formula, case, theory, remark, result
amorphous Si3N4 with 4.3 NH2 and 4.3 NH per nm², "reaction Mo(CO)6 → Mo(CO)5* + CO at a full inhibitor layer of acetic acid (bound by AcOH + NH2* → C2H3O2* + NH3; 4.3 per nm²), less one molecule per cell,, 1.16 nm² cell, gas at 10 Pa", transition-state theory on ωB97M-V//r²SCAN+rVV10, not checked against measurements; its edge-sharing tetrahedra may be unusually reactive; one patch of a glass that a learned potential made; the slab has a lower form; with estimated vibrations, "log10 k_fwd (k_fwd in s⁻¹, adsorbed reactant) at 250 °C 1.3"
clean Mo(110) surface, "reaction BuSH → C4H9S* + H* (by C-H scission; BuSH = butanethiol), at a gas pressure of 10 Pa, in a 1.12 nm² simulation cell", transition-state theory on optB88-vdW//r²SCAN+rVV10, r2SCAN+rVV10 missed its lab check on sticking probabilities; with estimated vibrations, "log10 k_fwd (k_fwd in s⁻¹, adsorbed reactant) at 250 °C 6.0"
a-SiO2 (4.1 OH/nm²), "reaction O-[C8H11O2Si]* + Ru(EtCp)2 → O-Ru(EtCp)* + [C8H11O2Si]EtCp (Ru(EtCp)2 = bis(ethylcyclopentadienyl)ruthenium) at a full inhibitor layer of trimethoxy(phenyl)silane (bound by SiPh(OMe)3 + H* → SiC8H11O2* + CH4O; 2.1 per nm²), at a gas pressure of 10 Pa, in a 1.45 nm² simulation cell", transition-state theory on HSE06-D3(BJ)//r²SCAN+rVV10, "not checked against measurements; a higher saddle may lie on the way; from a constrained structure, not a true saddle; one patch of a glass that a learned potential made; the slab has a lower form; with estimated vibrations", "log10 k_fwd (k_fwd in s⁻¹, adsorbed reactant) at 250 °C -29.7"
clean Co(0001) surface, "reaction [C4H7O]* + Ru(EtCp)2 → EtCp* + [C4H7O]Ru(EtCp)* (Ru(EtCp)2 = bis(ethylcyclopentadienyl)ruthenium) at a full inhibitor layer of butanal (bound by butanal → C4H7O* + ½ H2; 6.1 per nm²), at a gas pressure of 10 Pa, in a 1.47 nm² simulation cell", transition-state theory on rev-vdW-DF2//r²SCAN+rVV10, "not checked against measurements; a structure isn't fully relaxed; a surface atom is drawn up, over an unknown barrier; from a constrained structure, not a true saddle; with estimated vibrations", "log10 k_fwd (k_fwd in s⁻¹, adsorbed reactant) at 250 °C -71.6"
bare Cu(111), "reaction [C12H28NSi]* + HfCl4 → Cl* + [C12H28NSi]HfCl3* at a full inhibitor layer of (dimethylamino)dimethyl(octyl)silane (bound by SiMe2(nOct)(NMe2) → SiC12H28N* + ½ H2; 1.3 per nm²), 1.48 nm² cell, gas at 10 Pa", transition-state theory on rev-vdW-DF2//r²SCAN+rVV10, not checked against measurements; with estimated vibrations, "log10 k_fwd (k_fwd in s⁻¹, adsorbed reactant) at 250 °C 2.0"
"Si(100)-(2×1), with one H on each dimer atom", "reaction SnCl4 → SnCl3* + Cl*, 1.18 nm² cell, gas at 10 Pa", transition-state theory on optB88-vdW//r²SCAN+rVV10, r2SCAN+rVV10 missed its lab check on sticking probabilities; with estimated vibrations, "log10 k_fwd (k_fwd in s⁻¹, adsorbed reactant) at 250 °C -2.8"
bare Ru(0001), "reaction [C6H15O3Si]* + Hf(MeCp)2Me(OMe) → Me* + [C6H15O3Si]Hf(MeCp)2(OMe)* (Hf(MeCp)2Me(OMe) = methoxo(methyl)bis(methylcyclopentadienyl)hafnium) at a full inhibitor layer of trimethoxy(propyl)silane (bound by Si(nPr)(OMe)3 → SiC6H15O3* + ½ H2; 1.9 per nm²), 1.57 nm² cell, gas at 10 Pa", transition-state theory on rev-vdW-DF2//r²SCAN+rVV10, not checked against measurements; with estimated vibrations, "log10 k_fwd (k_fwd in s⁻¹, adsorbed reactant) at 250 °C -9.4"
a-Ta2O5 (4.7 OH/nm²), "reaction [C2H3O2]* + MoO2Cl2 → Cl* + [C2H3O2]MoO2Cl* at a full inhibitor layer of acetic acid (bound by AcOH + OH* → C2H3O2* + H2O; 3.9 per nm²), less one molecule per cell,, at a gas pressure of 10 Pa, in a 1.27 nm² simulation cell", transition-state theory on HSE06-D3(BJ)//r²SCAN+rVV10, not checked against measurements; one patch of a glass that a learned potential made; the slab has a lower form; with estimated vibrations, "log10 k_fwd (k_fwd in s⁻¹, adsorbed reactant) at 400 °C 6.7"
"amorphous HfO2 with 6.7 OH per nm², carrying the product of O-H* + RuO4 → O-RuO3(OH)*", "reaction RuO3(OH)* + H2 → RuHO2(OH)2*, at a gas pressure of 10 Pa, in a 1.19 nm² simulation cell", transition-state theory on optB88-vdW//r²SCAN+rVV10, not checked against measurements; its electronic state is in doubt; one patch of a glass that a learned potential made; other bonds change too; with estimated vibrations, "log10 k_fwd (k_fwd in s⁻¹, adsorbed reactant) at 250 °C -7.9"
"H-terminated Ge(100)-(2×1), one H per surface dimer atom", "reaction Ge-H* + BCl3 → Ge-BCl2* + HCl, at a gas pressure of 10 Pa, in a 1.28 nm² simulation cell", transition-state theory on HSE06-D3(BJ)//r²SCAN+rVV10, r2SCAN+rVV10 missed its lab check on sticking probabilities; with estimated vibrations, "log10 k_fwd (k_fwd in s⁻¹, adsorbed reactant) at 250 °C -0.6"
bare TiN(100), "reaction RuO4 → RuO3* + O* at a full inhibitor layer of benzotriazole (bound by benzotriazole → C6H4N3* + ½ H2; 5.0 per nm²), 1.78 nm² cell, gas at 10 Pa", transition-state theory on rev-vdW-DF2//r²SCAN+rVV10, "not checked against measurements; from a constrained structure, not a true saddle; the adsorbed precursor is ionized, so this holds only at about one per cell; the top may be a constrained point on the way into the layer; with estimated vibrations", "log10 k_fwd (k_fwd in s⁻¹, adsorbed reactant) at 250 °C -18.5"
"monoclinic ZrO2(-111), hydroxylated (4.5 bridging OH per nm²)", "reaction hexyne → C6H10* (in which its C bonds to the surface's O; hexyne = 3-hexyne), at a gas pressure of 10 Pa, in a 1.33 nm² simulation cell", transition-state theory on optB88-vdW//r²SCAN+rVV10, r2SCAN+rVV10 missed its lab check on sticking probabilities; with estimated vibrations, "log10 k_fwd (k_fwd in s⁻¹, adsorbed reactant) at 250 °C -0.9"
clean W(110) surface, "reaction Hf(OtBu)4 → Hf(OtBu)3* + OtBu* (Hf(OtBu)4 = tetrakis(tert-butoxo)hafnium), at a gas pressure of 10 Pa, in a 1.48 nm² simulation cell", transition-state theory on optB88-vdW//r²SCAN+rVV10, r2SCAN+rVV10 missed its lab check on sticking probabilities; crowded by its periodic images; with estimated vibrations, "log10 k_fwd (k_fwd in s⁻¹, adsorbed reactant) at 250 °C 8.7"
a-Al2O3 (7.2 OH/nm²), "reaction O-H* + Ru(tmm)(CO)3 → O-Ru(CO)3(tmm·H)* (Ru(tmm)(CO)3 = tricarbonyl(trimethylenemethane)ruthenium) at a full inhibitor layer of bis(dimethylamino)dimethylsilane (bound by SiMe2(NMe2)2 + H* → SiC4H12N* + C2H7N; 1.8 per nm²), at a gas pressure of 10 Pa, in a 1.11 nm² simulation cell", transition-state theory on HSE06-D3(BJ)//r²SCAN+rVV10, not checked against measurements; an unconfirmed saddle; one patch of a glass that a learned potential made; the slab has a lower form; with estimated vibrations, "log10 k_fwd (k_fwd in s⁻¹, adsorbed reactant) at 250 °C -3.4"
2×1 reconstruction of the Si0.5Ge0.5 (100) surface terminated with one hydrogen per dimerized atom, "reaction Si-H* + Ge2H6 → Si-GeH2(GeH3)* + H2, at a gas pressure of 10 Pa, in a 1.22 nm² simulation cell", transition-state theory on rev-vdW-DF2//r²SCAN+rVV10, this method missed its lab check on sticking probabilities; one random arrangement of the alloy; with estimated vibrations, "log10 k_fwd (k_fwd in s⁻¹, adsorbed reactant) at 250 °C -5.7"
"model native oxide of Cu: Cu2O(100), bridging OH coverage 5.6 per nm²", "reaction O-H* + HfCl4 → O-HfCl3* + HCl at a full inhibitor layer of ethanol (bound by EtOH + OH* → C2H5O* + H2O; 5.6 per nm²), less one molecule per cell,, at a gas pressure of 10 Pa, in a 1.43 nm² simulation cell", transition-state theory on rev-vdW-DF2//r²SCAN+rVV10, not checked against measurements; with estimated vibrations, "log10 k_fwd (k_fwd in s⁻¹, adsorbed reactant) at 250 °C 5.4"